With AM05, we obtain for Re incorporated on the Sn sublattice in Sr2SnO4 (#138) (1 of 4 replaced) a total spin magnetic moment of the cell of 3.002 Bohr magnetons and a maximum spin magnetic moment on a single atom of 2.226 Bohr magnetons.